Calculated properties

Calculations on HfO2 [Pca21] (+3% biaxial strain in the (001) plane) with DFT (PBEsol) yield a calculated band gap of 4.33 eV. Measurements on unstrained HfO2 (phase not stated) find a band gap of 6.0 eV.
Calculations on VTa2CN2 [Pm, monoclinic] with MACE-MPA-0 (machine-learned potential) yield a Hill shear modulus of 67.80 GPa, an isotropic Young's modulus in the Voigt–Reuss–Hill (VRH) scheme of 184.1 GPa, a polycrystalline Poisson's ratio ν (Hill average) of 0.357, a polycrystalline longitudinal elastic wave velocity v_l of 5.151 km/s, an aggregate shear-wave velocity V_S of 2.427 km/s and a Debye temperature Θ_D from the average sound velocity of 366.9 K.
Calculations on L12 AuAg3 (in the Ag3In lattice) with rSCAN yield a calculated band gap of 0.00 eV.
Calculations on MoW3O12 [P4, tetragonal] (under uniaxial strain of +1% in the [001] direction) with PBE0@PBE yield a calculated minimum vertical band gap of 3.016 eV.
Calculations on Mo2WNbS8 [P3m1, trigonal] (under uniaxial strain of +1.5% in the [1-100] direction) with PBE+D3(BJ) yield a mean strain normal to the load axis of -0.270 %.
Calculations on SnSi11 [P3m1, trigonal] with SCAN yield a DOS within ~0.4 eV of E_F of 0.062 states/eV per atom.
Calculations on hexagonal close-packed Al ((0001) biaxial strain, ε = -1%) with DFT (PBE) (remark: without LO-TO splitting) yield a top zone-centre optical mode of 296 cm-1.
With DFT (PBE), we obtain for MoVTiSi6 [P2, monoclinic] a mean distance between the titanium site and the 10 closest atoms of 2.639 Å.